r2SCAN on a learned potential's paths predicts that vacancy-mediated Ca self-diffusion in scheelite CaWO4 (ion charge: 2, path: the easiest that leads in all three directions) has an E_m (3D) of 2.04 eV.

r2SCAN on a learned potential's paths gives diffusion of interstitial Zn in ZnIn2SnO6 [R3, no. 146] (ion charge: 2, path: the easiest that leads in all three directions) an E_m (3D) of 1.95 eV.

r2SCAN on a learned potential's paths gives vacancy-mediated N self-diffusion in ScHfN2 [R-3m, no. 166] (path: the easiest that leads in all three directions) an E_m (3D) of 4.68 eV.

r2SCAN on a learned potential's paths predicts that vacancy-mediated Be self-diffusion in BeP2 [C2/c, no. 15] (ion charge: 2, path: the easiest that leads in all three directions) has an E_m (3D) of 2.58 eV.

r2SCAN on a learned potential's paths gives diffusion of interstitial S in Sc2SbS [Pnma, no. 62] (path: the easiest that leads in all three directions) an E_m (3D) of 1.10 eV.

r2SCAN on a learned potential's paths predicts that diffusion of interstitial Cu in stannite Cu2CdSnS4 (ion charge: 1, path: the easiest that leads in all three directions) has an E_m (3D) of 0.20 eV.

r2SCAN+U on a learned potential's paths gives vacancy-mediated Sr self-diffusion in alpha-Sr2VO4 [I4/mmm, no. 139] (ion charge: 2, path: the easiest that leads in all three directions) an E_m (3D) of 3.37 eV.

r2SCAN on a learned potential's paths gives diffusion of interstitial Li in Li2TaNbO6 [R3, no. 146] (ion charge: 1, path: the easiest that leads in all three directions) an E_m (3D) of 0.81 eV.

r2SCAN on a learned potential's paths gives vacancy-mediated O self-diffusion in TiSn3O8 [Immm, no. 71] (ion charge: -2, path: the easiest that leads in all three directions) an E_m (3D) of 1.49 eV.